* Se2S (C2): PET-MAD-S 1.6+D3(BJ) (machine-learned potential) (remark: doubtful: it relaxed to a cell whose proportions differ from the given one's by over 8%) alloy formation energy referenced to the P3121 phases of selenium and sulfur 26.95 meV per atom